Calculated properties

RPBE//rev-vdW-DF2 gives N₂H₄(ads) → NH₂NH(ads) + H(ads) on acetylacetonate-covered Ru(0001) (2.5 ligands/nm²) (1.59 nm² cell, acac: acetylacetonate) (remark: the barrier may be too high, as the path starts above the reactants' lowest state; any barrier to entering the layer is left out) a transition-state energy referenced to the vapor-phase reactant of 0.04 eV.